At the r2SCAN+rVV10 level, Be-doped rock-salt MgO (12 Be replacing Mg in 16 formula units) (stress-free C2/m cell, most stable atomic arrangement found) (remark: not checked against measurements; the rock-salt cell is probably only metastable; the structure is a saddle, not a minimum) shows an effective coordination number of Mg of 5.8, a largest displacement of Mg from its ideal site of 0.12 Å and a largest displacement of O from its ideal site of 0.28 Å.